First-principles data

| Compound | Symmetry | System | Method | Remark | Result |
|---|---|---|---|---|---|
| As-doped 2H-MoSe₂ (P63/mmc, 6.25% of Se sites substituted, 2.0×10²¹ cm⁻³) | - | layered crystal in bulk form, neutral dopant superlattice, r2SCAN+rVV10 cell parameters of the undoped host, SOC excluded | LAK on r2SCAN+rVV10 geometries | not checked against measurements | number of free holes contributed by each dopant atom 1 |
| SnIrHf | P-62m | structure optimized with r2SCAN | r2SCAN + spin-orbit coupling | - | Sharvin conductance per unit area through the (0001) plane 0.384 ×10¹⁵ S/m²; Sharvin conductance per unit area through the (10-10) plane 0.0465 ×10¹⁵ S/m²; Sharvin conductance per unit area through the (11-20) plane 0.0460 ×10¹⁵ S/m²; Sharvin conductance per unit area through the (10-11) plane 0.333 ×10¹⁵ S/m² |
| 2H-WSe₂ | - | Taᵢ | DFT-HSE06 | a lower state may be missing; a further charge may be stable; this method missed its lab check | highest stable defect charge state 2 e |
| gas-phase dissociative ionization e⁻ + AsH2(SiMe3) → AsH(SiMe3) + H⁺ + 2 e⁻ | - | - | ωB97M-V//ωB97X-D3(BJ) | not checked against measurements | thermodynamic threshold (T = 0 K) 16.55 eV |
| elementary step CH₂CHCH(CH₂)O* + * → CH₂CH(O)CHCH* + H* on Ir(111) | - | - | harmonic transition-state theory on optB88-vdW//rev-vdW-DF2 | the same calculation in rev-vdW-DF2 missed its lab check on barriers | decadic logarithm of the forward rate coefficient in s⁻¹ at 200 °C 7.4; decadic logarithm of the forward rate coefficient in s⁻¹ at 300 °C 8.4; decadic logarithm of the forward rate coefficient in s⁻¹ at 400 °C 9.1; log10 k_b (s⁻¹ per site, unit coverages) at 300 °C 8.4 |
| bare a-InGaZnO₄ | - | Si atom (in Cl3Si; bonded to 3 Cl, and to O of the surface) of reacted SiCl4 (split into Cl3Si (on O and Zn) and Cl (on Ga)), at a coverage of 0.86/nm² | PBEsol ΔSCF on r2SCAN+rVV10 geometries | not checked against measurements; one small patch, and a learned potential made the glass; other products may be lower | shift in Si 2p3/2 core ionisation energy relative to silicon attached to 4 Cl in SiCl₄ gas -1.10 eV |
| Al(hfac)I2 adsorbed on Al-terminated θ-CuAl2(001) | - | hfac: hexafluoroacetylacetonate | rev-vdW-DF2 | an adsorbate has partly split; some starts fell apart, so it may be short-lived | r_max(O–C), adsorbate-internal bonds 1.46 Å; longest C-C bond length in the adsorbate 1.52 Å; r_max(C–F), adsorbate-internal bonds 1.37 Å |
| one Cu atom coadsorbed with 0.25 monolayer of N on Rh(111) | - | - | transition-state theory on RPBE with PBEsol's prefactor | not checked against measurements; the added element's arrangement is assumed | hopping rate per path in the easiest direction at 25 °C 1.1e+10 s⁻¹; hopping rate per path in the easiest direction at 100 °C 3.4e+10 s⁻¹; hopping rate per path in the easiest direction at 250 °C 1.2e+11 s⁻¹ |
| O(2×2)/Ru(0001) surface with hcp-site O at 1/4 ML coverage | - | C atom (bonded to 2 N, and to O of the surface) of intact adsorbed 1,3-dimethylimidazol-2-ylidene, at a coverage of 0.99/nm² | PBEsol ΔSCF on r2SCAN+rVV10 geometries | not checked against measurements; a bond of the surface opens | core-level C 1s binding-energy shift (relative to C bonded to 2 N in gaseous IMe, after adding the adsorbate-free surface's work function) 2.92 eV |
| hydrogenated amorphous silicon carbonitride (SiCN:H) with 21% H (modelled as Si46N32C26H28) | - | one CO2 molecule, at one cell's lowest site, centred 2.24 Å from the nearest atom of the undisturbed glass, closest contact O to H 2.27 Å, at rest | r2SCAN+rVV10 | the glass is a bond-switching model; bonds of the glass change; for the intact gas, which may also react with the glass; counted from a lower form of the glass | net charge of the molecule from Bader analysis -0.04 e; bond length (maximum over the molecule's bonds) 1.171 Å; largest single-atom displacement of the glass network 0.58 Å; strain energy E_strain of the host glass 0.05 eV |
| SiI₃N(C(CH₃)(NCH(CH₃)₂))(CH(CH₃)₂) on the Co/Si-terminated CoSi₂(110) surface | - | - | rev-vdW-DF2 | this method missed its lab check; a lower, chelated state may have been missed | adsorption energy E_ads (negative = bound) -0.86 eV; ΔE_f (references: CH₄(g), NH₃(g), SiH₄(g), HI(g), H₂(g)) 3.23 eV |
| coherent Ru/TaC(100) film-substrate system, with Ru strained to the bare substrate | - | - | RPBE | the same calculation in r2SCAN+rVV10 missed its lab check on wetting | layer 1 addition energy per atom, relative to the equilibrium bulk metal (negative: wets) 0.99 eV; formation energy per atom of monolayer 2 relative to the unstrained bulk metal 0.45 eV; formation energy per atom of monolayer 3 relative to the unstrained bulk metal 0.34 eV; energy per unit area to cover the bare substrate with one monolayer taken from the bulk metal 1.60 J/m^2; binding energy per atom of the first monolayer relative to free atoms (positive = bound) 4.99 eV |
| Ir_6 adsorbed on NH-for-N substituted TiN(111) (the next N layer fully replaced by NH) | - | without surface reaction | DFT-PBEsol | the same calculation in r2SCAN+rVV10 missed its lab check; a lower flat form between the capping groups may have been missed; a larger cell may hold a lower, longer shape; an idealized termination | energy of the heaped or upright form less the flat-lying form -2.51 eV |
| H₃PO₄-promoted aqueous Ge-Ge hydrolysis in germanium modeled as the GeH₂(GeH₃)-GeH₃ cluster | - | 3 extra explicit H2O, [etchant] = 1 M, direct route, no adduct | B3LYP-D4/C-PCM | this method missed its lab check; ωB97M-V's barriers for Ge and SiGe are far above those from measured etch rates | increase in Gibbs energy at 25 °C across the pair of points setting the barrier in ωB97M-V 185.1 kJ/mol |
| polar o-Hf₀.₅Zr₀.₅O₂ co-doped on the cation sublattice with Gd (6.25%) and Ta (6.25%) | - | zero stress, single Hf₁₄Zr₁₄Gd₂Ta₂O₆₄ SQS, single domain, axis 1 ∥ long axis, axis 3 ∥ P (fluorite reference) | DFT (LDA) | not checked against measurements | e33 -1.67 C/m²; e31 -1.29 C/m²; e32 -1.52 C/m²; e15 -0.16 C/m²; e24 0.78 C/m² |
| Rh self-diffusion along the coincidence interface of Rh(111) with N-terminated wurtzite AlN(000-1) | - | surface cell ratio 4:3, misorientation 30°, ε1 = -0.1% and ε2 = -0.1% in AlN | DFT-r2SCAN | this method missed its lab check; an idealized interface; may depend on the cell's width | E_f(V_Rh) 0.47 eV; formation energy E_f of the Rh self-interstitial defect 4.56 eV |
| amorphous Si₃N₄, surface groups: 4.3 NH₂/nm² + 4.3 NH/nm² | - | reaction N-H* + SiCl4 → N-SiCl3* + HCl, supercell area 1.16 nm², p_gas = 10 Pa | transition-state theory on rev-vdW-DF2//r2SCAN+rVV10 | this method missed its lab check on sticking probabilities; its edge-sharing tetrahedra may be unusually reactive; one patch of a glass that a learned potential made; the slab has a lower form | base-10 logarithm of the reactive sticking coefficient, 250 °C -1.8 |
| hydroxylated β-Ga₂O₃(010) bearing 5.8 terminal OH and 5.8 μ-OH per nm² | - | band of the O-H stretch of hydrogen-bonded OH bonded to two Ga (the 2nd highest in wavenumber of 4 such; 2 modes per cell), lateral cell size 1.4 nm² | DFT-PBEsol | not checked against measurements; rough, from few k-points | total in-plane IR intensity per cell (both components added) 3400 km/mol |
| baddeleyite-type HfO₂ | - | Hg(Hf), total spin moment of 1 μB in the -3 charge state and 0 μB in the -4 charge state, with a metastable structure in the -3 charge state | DFT-HSE06 | one charge is never the lowest (negative U); it has rearranged away from the named sites | mass-weighted lattice relaxation ΔQ between the -3 and -4 charge states 6.57 amu^½ Å; maximum ionic displacement between the -3 and -4 charge states 0.41 Å |
| clean Cu(111) surface | - | full inhibitor layer of phenylphosphonic acid (bound by PhPO3H2 → PC6H6O3* + ½ H2), 1.48 nm² surface unit cell, packing density 4.7 molecules/nm² | r2SCAN+rVV10 | some protons have moved | mean d(O-Cu) of the bonds to the surface 2.07 Å; mean Bader (QTAIM) charge of a molecule's largest adsorbed fragment -0.68 e; dipole moment change per cell with respect to the uninhibited surface (positive end outward = positive) 1.47 e Å |
| polar orthorhombic (Pca21) HfO₂ with Sr on 3.12% of the cation sites and compensating vacancies on 1.56% of the O sites | - | biaxially strained (-3%) (001) film, single Hf₃₁SrO₆₃ SQS, coherent polarization reversal by exchange of the polar and nonpolar spacer layers | r2SCAN+rVV10 | - | transition-state volume per cation 32.02 Å3; calculated E_gap (at the transition state) 4.41 eV |
| SiBr₃Cl* → SiBr₂Cl* + Br* on the Si-terminated TaSi₂(10-12) surface | - | - | optB88-vdW//rev-vdW-DF2 | not checked against measurements | reaction energy E_rxn, non-interacting separate adsorbates -1.21 eV |
| AlN(10-10) fully covered with Al–NH₂ and N–H groups (one adsorbate per top-layer Al or N) | - | band of the Al-N stretch of NH2 bonded to Al (mixed with the motion of the slab's own bonds; the lower in wavenumber of 2 such; 2 modes per cell) at the reacting site before the step N-H* + Hf(NMe2)4 → N-Hf(NMe2)3* + HNMe2, lateral cell size 0.9 nm² | rev-vdW-DF2 | not checked against measurements | I_IR per cell (E ⊥ surface) 0.6 km/mol |
| amorphous In-Ga-Zn-O (In:Ga:Zn = 10:1:1) | - | In atom (bonded to 5 O; 3.24 Å from the defect) at an O vacancy holding two H (charge +2; as one H on metal and a hydroxyl; the missing O was bonded to 4 In; nearest metals In at 2.1 Å, In at 2.2 Å, In at 2.3 Å, In at 2.3 Å and In at 3.4 Å) | HSE06 on r2SCAN geometries | such values missed their lab check, which had only other elements; a learned potential made the glass; the sign means little, as η is near 1 | ¹¹⁵In quadrupolar coupling constant C_Q 202 MHz |